Computed values

Q: What does hybrid DFT (HSE06) give for Zr(La) in Th3P4-type La3Se4 (1 out of 12)?
A: The DOS near EF (about ±0.4 eV) is 0.339 states/eV per atom.

Q: What does DFT (r2SCAN) give for the (001) facet of barium tantalum nitride Ba2TaN3 in C2/c (film 6.6 angstroms in thickness)?
A: The CBM depth below vacuum is 1.39 eV.